[the study of a defect (r2SCAN, against HSE06's band edges)] CaYAlTiO6 in P21, interstitial Cu: defect formation enthalpy at mid-gap E_F under the growth conditions most favourable to the defect = 3.68 eV, Cu_i formation energy (E_F at midgap, elemental Cu reference) = 3.68 eV
[the study of a defect (r2SCAN+rVV10, against HSE06's band edges, with one trapped carrier's self-interaction removed)] BeCdS4Zn2 in No. 121, point defect P_S: defect formation enthalpy at mid-gap E_F under the growth conditions most favourable to the defect = 0.85 eV
[the study of a defect (r2SCAN+rVV10, against HSE06's band edges)] O2STeTh2 in No. 129, point defect H_i: defect formation enthalpy at mid-gap E_F under the growth conditions most favourable to the defect = 1.43 eV
[the study of a defect (r2SCAN, against HSE06's band edges, with one trapped carrier's self-interaction removed)] AlP in No. 61, point defect Mg_Al: defect formation enthalpy at mid-gap E_F under the growth conditions most favourable to the defect = 0.45 eV
[the study of a defect (r2SCAN, against HSE06's band edges)] CaO3Pd in No. 62, point defect La_Ca: defect formation enthalpy at mid-gap E_F under the growth conditions most favourable to the defect = -0.77 eV
[the study of a defect (r2SCAN, against HSE06's band edges)] Ca2Se3Sn in No. 15, point defect H_i: defect formation enthalpy at mid-gap E_F under the growth conditions most favourable to the defect = 1.67 eV
[the study of a defect (r2SCAN+rVV10, against HSE06's band edges)] (NH4)2C4O4 in No. 12, point defect B_C: defect formation enthalpy at mid-gap E_F under the growth conditions most favourable to the defect = 2.33 eV
[the study of a defect (r2SCAN, against HSE06's band edges)] AsB in No. 186, point defect H_i: defect formation enthalpy at mid-gap E_F under the growth conditions most favourable to the defect = 2.70 eV
[the study of a defect (r2SCAN, against HSE06's band edges)] Cu2SiTe3 in Cmc21, interstitial H: defect formation enthalpy at mid-gap E_F under the growth conditions most favourable to the defect = 1.18 eV
[the study of a defect (r2SCAN+rVV10, against HSE06's band edges, with one trapped carrier's self-interaction removed)] F4Sn in No. 139, point defect Ta_Sn: defect formation enthalpy at mid-gap E_F under the growth conditions most favourable to the defect = -0.76 eV
[the study of a defect (r2SCAN+rVV10, against HSE06's band edges)] B3Be2Cu3Te8 in No. 81, point defect H_i: defect formation enthalpy at mid-gap E_F under the growth conditions most favourable to the defect = 1.03 eV
[the study of a defect (r2SCAN, against HSE06's band edges)] AlGaO3 in No. 33, point defect Ne_i: defect formation enthalpy at mid-gap E_F under the growth conditions most favourable to the defect = 6.10 eV, formation energy of the interstitial with the Fermi level at midgap, referenced to the pure element = 6.10 eV